{"compound": "HNiOCl", "space_group": "R3m", "system": "(010) surface, 8.1 Å film", "method": "HSE06", "remark": "doubtful: it includes the strain energy of another functional's geometry", "surface energy γ [J/m²]": 0.35}
{"compound": "AlPtZn2", "space_group": "P63/mmc", "system": "Si_Al center, 1/8 substitution", "method": "AM05", "near-Fermi-level density of states (DOS, window half-width ≈ 0.4 eV) [states/eV per atom]": 0.202}
{"compound": "Au", "space_group": "R-3m", "method": "HISS", "near-Fermi-level density of states (DOS, window half-width ≈ 0.4 eV) [states/eV per atom]": 0.213}
{"compound": "MgCr5Te3Se5", "space_group": "Cm", "method": "r2SCAN", "spin polarisation near the Fermi level [%]": 95.70, "highest spin magnetic moment among all atomic sites [μ_B]": 3.631}
{"compound": "Ca3Mg2Ag", "space_group": "P4/mmm", "system": "(110) surface, 5.2 Å film", "method": "HSE06", "remark": "doubtful: it includes the strain energy of another functional's geometry", "surface energy γ [J/m²]": 0.53}
{"compound": "F6SnZn", "space_group": "R-3", "method": "PBEsol", "formation enthalpy [eV atom⁻¹]": -2.43}
{"compound": "Ca3PdAl3Ge2", "space_group": "P-62m", "method": "r2SCAN", "lattice parameter a [Å]": 6.964, "c [Å]": 4.370, "mass per unit volume [g cm⁻³]": 4.096, "mean nearest-neighbour distance [Å]": 2.803, "average distance between Ca and its 15 nearest neighbours [Å]": 3.291}
{"compound": "Co2Ni3Pt", "space_group": "Amm2", "system": "(010) surface plane, 6.4-Å-thick slab", "method": "PBEsol", "surface energy γ [J/m²]": 2.61}
{"compound": "CsRbMg2P2", "space_group": "P4mm", "method": "LDA", "remark": "doubtful: it includes the strain energy of another functional's geometry", "mixing energy relative to CsMgP and RbMgP in the P4/nmm structure [meV/atom]": 4.248}
{"compound": "Rb4CdP2", "space_group": "R-3m", "method": "PBEsol", "remark": "doubtful", "average ε∞": 5.038, "direction-averaged n(0)": 2.245}
{"compound": "NiRuSb2Ti2", "space_group": "I-42d", "system": "(110) surface plane, 4.2-Å-thick slab", "method": "r2SCAN", "mean nearest-neighbour distance [Å]": 2.352, "slab thickness between the outermost nuclei [Å]": 2.763, "minimum nearest-neighbour distance [Å]": 2.215}
{"compound": "AlSiY", "space_group": "P-62m", "method": "PBEsol", "formation enthalpy [eV atom⁻¹]": -0.63}